Calculated properties

We ran PBEsol ΔSCF on r2SCAN+rVV10 geometries on a surface Hf atom (bonded to 5 O and F, and to F of the adsorbate; 3.1 Å below the adsorbate-free surface's top heavy atom) beside intact adsorbed BF3 on amorphous HfO$_2$ with a surface fluorine density of 6.7 nm⁻² (adsorbed at an areal density of 0.84/nm²) (remark: its lab check passed, but had no case like this; one small patch, and a learned potential made the glass; the surface is metastable, as it has a lower form; its calibration, in a metal, may not carry over; less sure for a transition metal in a compound) and found that its binding energy E$_b$ of the hafnium 4f7/2 level with respect to the vacuum level of the surface without adsorbates (calibrated to one measured line) is 22.39 eV.